Computed values

Q: What does r2SCAN + SOC give for Sr2PtH6 in Cmce?
A: The energy separation of the spin-split valence bands is 0.00 meV, the valence-band spin-splitting constant is 0.00 eV Å, the energy separation of the spin-split conduction bands is 0.00 meV and the spin-splitting parameter α of the conduction band is 0.00 eV Å.

Task: estimate the r²SCAN result for Fe₆GaGe in P6̄m2.
Answer: interband ε_2 at 0.5 eV 78, interband ε_2 at 0.75 eV 45, interband ε_2 at 1 eV 33, interband ε_2 at 1.25 eV 22, interband ε_2 at 1.5 eV 23 and interband ε_2 at 2 eV 22

Task: estimate the r2SCAN+rVV10 result for Ba₃GeI₂ in Fddd.
Answer: c-axis hole effective mass 5.2 m0, m_h* along b 7.0 m0 and a-axis hole mass m_h,a 9.7 m0

Task: estimate the r2SCAN+U result for Cr(PO₄)(OH) in P1̄.
Answer: volume 10.2 Å3/atom

Task: estimate the r²SCAN result for Sr₂Ir₃Sn in R3̄m.
Answer: interband ε_2 at 3 eV 7.1 and interband ε_2 at 5 eV 6.1

Q: What does r2SCAN+rVV10 give for Rb₂Pb₂Te₂Se in C2/m?
A: The theoretical smallest direct gap including spin–orbit coupling (SOC) is 0.80 eV.

Task: estimate the r²SCAN result for LiYSc4S8 in R3m.
Answer: theoretical minimum vertical gap between the valence and conduction bands 2.14 eV

Task: estimate the r²SCAN result for ordered Hf₁.₅Zr₀.₅Rh in P4mm.
Answer: Fermi-level density of states g(E_F) in the presence of SOC 0.68 per eV per atom and cohesive energy per atom with spin-orbit coupling (SOC) 6.33 eV atom⁻¹

Task: estimate the r2SCAN + SOC result for MgVSn₄ in I4/mcm.
Answer: magnetic anisotropy energy density 1.77 MJ/m³, MAE 1.5 meV per magnetic atom, μ₀H_K 20 T, magnetic hardness parameter 6.54, upper limit of the energy product 10 kJ/m³ and magnetic polarization J (spin only) 0.23 T

Q: What does r2SCAN+rVV10 give for Ba₃SnS₅ in I4/mcm?
A: The avg. Bader vol. (Ba) is 26.5 Å3, the avg. Bader vol. (Sn) is 17.0 Å3 and the avg. Bader vol. (S) is 31.6 Å3.

Task: estimate the r²SCAN result for SrPdAuGa₂ in P4/nmm.
Answer: volume-normalized absorption cross section of a small nanosphere in water (400–700 nm) 30 μm²/μm³ and volume-normalized absorption cross section of a small nanosphere in water (700–1350 nm) 3.9 μm²/μm³

Task: estimate the HSE06 result for LiCu₃Br₄ in I4̄2m.
Answer: theoretical minimum vertical gap between the valence and conduction bands 2.81 eV and theoretical electronic band gap E_g with SOC included 2.79 eV

Q: What does r2SCAN+rVV10 give for C₉H₁₇NO₃ in P2₁?
A: The m_h* along b is 10 m0 and the m_h* (14° from a) is 20 m0.

Q: What does r²SCAN give for YNiIn₄ in Cmcm?
A: The bandwidth of hyperbolic dispersion is 0.00 eV and the mean imaginary part of the interband dielectric function from 800 to 2500 nm is 44.

Task: estimate the r2SCAN+U result for Sr6InCr(BO3)6 in R-3.
Answer: n(B 2p) per atom summed over filled states 1.0, B 2p-band center vs. VBM (occupied states) -4.61 eV, n(O 2p) per atom summed over filled states 5.1 and O 2p-band center vs. VBM (occupied states) -2.91 eV

Task: estimate the r²SCAN result for Ca₂RhN₂ in C2/m.
Answer: n(Rh 4d) per atom summed over filled states 7.8, barycentre of the filled part of the Rh 4d band referenced to the Fermi energy -3.17 eV, n(N 2p) per atom summed over filled states 4.4 and barycentre of the filled part of the N 2p band referenced to the Fermi energy -3.22 eV